amorphous HfO₂ surface with an OH density of 6.7 nm⁻², reaction [C2H5O]* + Hf(NEtMe)4 → NEtMe* + [C2H5O]Hf(NEtMe)3 (Hf(NEtMe)4 = tetrakis(ethylmethylamido)hafnium) at a full inhibitor layer of ethanol (bound by EtOH + OH* → C2H5O* + H2O; 5.9 per nm²), less one molecule per cell,, 1.19 nm² cell / r²SCAN+rVV10 (remark: not checked against measurements; from a constrained structure, not a true saddle; one patch of a glass that a learned potential made) / transition-state energy (relative to the separated reactants) 1.04 eV
bare (110) face of tungsten, reaction WOCl4 → WOCl3* + Cl* at a full inhibitor layer of aniline (bound by aniline → C6H6N* + ½ H2; 2.7 per nm²), less one molecule per cell,, 1.48 nm² cell / rev-vdW-DF2//r²SCAN+rVV10 (remark: not checked against measurements; an unconfirmed saddle) / transition-state energy (relative to the separated reactants) -4.45 eV / activation barrier (from the adsorbed state) 0.02 eV
bare (10-10) face of ruthenium, reaction [C6H5N]H* + MoO2Cl2 → [C6H5N]MoOCl2(OH)* at a full inhibitor layer of aniline (bound by aniline → C6H6N* + ½ H2; 3.3 per nm²), 0.92 nm² cell / r²SCAN+rVV10 (remark: not checked against measurements; an unconfirmed saddle; its electronic state is in doubt; r2SCAN+rVV10's magnetism here may be an artefact) / transition-state energy (relative to the separated reactants) -0.13 eV / activation barrier (from the adsorbed state) 0.99 eV